Computed values

PbSnBe2P4 (I-4, #82) by optPBE-vdW -> average volume per atom 20.9 Å3/atom